| Crystal | Space group | Method | Result |
|---|---|---|---|
| PaKCs2F8 | I-4m2 | r²SCAN | computed least direct gap with spin-orbit coupling 4.83 eV |
| Y5Sb4Te | I4/mmm | r2SCAN+rVV10 | nearest neighbours (Y–Sb) 3.03 Å; nearest neighbours (Y–Te) 3.09 Å |